compound & space group & theory & remark & energy of mixing ΔE$_{mix}$ (reference states: PdCoO$_2$ and PdCuO$_2$, both in space group R$\bar{3}$m) [meV atom⁻¹] \\
\hline
Pd$_4$Co$_3$CuO$_8$ & R$\bar{3}$m, no. 166 & r2SCAN meta-GGA & doubtful: the reference from which the result counts may be unsound & -9.132 \\